Calculated properties

crystal & system & method & remark & E − E_Pca2_1 [meV per formula unit] \\
\hline
monoclinic (P21/c) Hf₀.₅Zr₀.₅O₂ with La on 12.5% of cation sites and F on 6.25% of anion sites & zero external stress, random alloy modelled by one Hf₁₄Zr₁₄La₄O₆₀F₄ SQS & LDA & not checked against measurements & -16.5 \\
O-deficient monoclinic Hf₀.₂₅Zr₀.₇₅O₂ (P21/c) with 1.56% of O sites vacant and uncompensated & zero external stress, random alloy modelled by one Zr₂₄Hf₈O₆₃ SQS & r2SCAN+rVV10 & not checked against measurements & -30.1 \\